First-principles data

Task: estimate the PBEsol against the same structure result for NaInF4 (I41/amd, #141) (compare: structure).
Answer: PBEsol total energy minus that of the lower structure in the attempt's report 11 meV atom⁻¹